Computed values

[HSE06] Ag5Pt7 [P2/m], neutral Pt_Ag defect (next to 8 Ag and 4 Pt), 24-atom supercell, Pt-rich conditions (remark: doubtful: it includes the strain energy of another functional's geometry): E_f = 0.17 eV
[PBEsol] YI3, sheet: IP = 6.49 eV
[PBEsol] ReRb2FCl5 [I4mm]: max. atomic spin moment m_s = 1.522 μB
[PBEsol] Heusler InNi2Mg(110) slab, 8.6-Å-thick slab: theoretical electronic band gap = 0.00 eV
[PBEsol] Ga2InN2As [Imm2]: V/N = 15.9 Å3/atom
[HSE06] Al2Ga3InN6 [P31m], neutral In_Al defect, periodic cell with 36 atoms: average outward movement of the atoms coordinating the defect site = 0.195 Å, maximum change in position of a host atom = 0.205 Å
[PET-OMat-S (machine-learned potential)] Rb4TeSSe4 [Cm]: polycrystalline shear wave velocity = 1.306 km s⁻¹, θ_D^el = 130.6 K
[PBEsol] ordered Hf0.75Ti0.25Se2, neutral V_Se defect (site 4 of 4) in a sheet, relative to the pure elements, supercell of 36 atoms: E_f = 2.55 eV
[GAM] MnCuTlSe2 [I-4m2], In_Mn defect, 1 out of 5 (remark: not the ground state; doubtful: it includes the strain energy of another functional's geometry): substitution energy E_sub = 1.28 eV
[HSE06] Ni2PdFe2Mn(110) slab [P4/mmm], 5.5-Å-thick slab (remark: doubtful: it includes the strain energy of another functional's geometry): surface energy = 1.70 J m⁻²
[optB86b-vdW] Na2TiO3, (001) film, about 8 Å thick: electron affinity (EA) = 1.92 eV
[LDA] Ta2Ge [Pnma], (100) surface, 13.6 Å film: density of states N(E) averaged over approximately E_F ± 0.2 eV = 0.560 states/eV per atom